First-principles data

silicon–oxygen bond rupture by HF together with a second HF in water for the Si(CH3)2(OH)–OSi(OH)3 cluster representing a low-k organosilicate, 3 further explicit waters, etchant at 1 mol/L, its parts already together, an alternative to the lowest path found, associative path
functional: LC-ωPBE-D3(BJ)/SMD//B3LYP-D4
remark: this method missed its lab check
largest free energy barrier at 25 °C measured from the reactants or any preceding minimum: 74.3 kJ mol⁻¹

the aqueous cleavage of the Si-Si bond of SiH(SiH3)2-SiH3 (a cluster model of silicon) by water, 6 further explicit waters, in pure water, associative path
functional: ωB97M-V/C-PCM//B3LYP-D4
remark: this method missed its lab check
largest free energy barrier at 25 °C measured from the reactants or any preceding minimum: 149.9 kJ mol⁻¹
log10 k (Eyring, per bond, k in s⁻¹, 25 °C, pure water): -13.5

wet hydrolysis step breaking the Si–C bond of SiF3–CH2OH, a low-k film cluster model with or without prior plasma exposure, 3 further explicit waters, in pure water, associative path
functional: ωB97M-V/SMD//B3LYP-D4
remark: this method missed its lab check
largest free energy barrier at 25 °C measured from the reactants or any preceding minimum: 131.5 kJ mol⁻¹
log10 k (Eyring, per bond, k in s⁻¹, 25 °C, pure water): -10.3

aqueous cleavage of the Si-Si bond of SiF3-SiH2CH3 (a cluster model of carbon-doped silicon) by water, 3 further explicit waters, in pure water, a second alternative to the lowest path found, associative path
functional: DLPNO-CCSD(T)/CBS//B3LYP-D4 plus ωB97M-V/SMD solvation
remark: this method missed its lab check; a structure keeps a stray imaginary mode
largest free energy barrier at 25 °C measured from the reactants or any preceding minimum: 155.5 kJ mol⁻¹